compound; symmetry; case; functional; remark; average electron effective mass [m_0]
beta-germanium nitride; -; -0.5% biaxial strain in the (0001) plane; GGA-PBE; -; 0.23
Hf3S4Se2; Cm, monoclinic; -; GGA-PBE; doubtful; 0.52
ScNbO4 (scandium niobate); Cmmm, orthorhombic; +2.4% shear strain between [100] and [001]; AM05; -; 0.82
In3GaSe3S; P3m1, trigonal; at 2 GPa; PBE+D3(BJ); -; 0.08
Ge4S2SeTe; Pm, monoclinic; +2% biaxial strain in the (001) plane; rSCAN; -; 0.25
pyrochlore Y2Mn2O7; -; -; LDA+U; -; 0.84
Pb2BiNbO6; Pmm2, orthorhombic; -; r2SCAN+rVV10; -; 0.54
SnGeSi2O8; P1; +1% biaxial strain in the (001) plane; GGA-PBE; -; 0.67
GeSi3O8; Immm; -1.5% biaxial strain in the (010) plane; optB88-vdW; -; 0.45
YSc2In2N5; Imm2, orthorhombic; -; r²SCAN; -; 0.32
ZnSiN2 (zinc silicon nitride); R3m, rhombohedral; -; PBEsol+D3; doubtful; 0.25
Y2In3GaN6; Cm, monoclinic; -; r²SCAN; -; 0.24
TiSiN2O; P21; -; r²SCAN; doubtful; 4.09
ZnLaYO4; I4mm; -; GGA-PBE; -; 0.59
BaPbZr2O6; Pmm2, orthorhombic; +0.8% uniaxial strain along [001]; GGA-PBEsol; -; 0.68
W3MoSe6Te2; Pmm2, orthorhombic; -; r²SCAN; doubtful: the k-points may have missed a band edge, or a crossing of bands; 0.64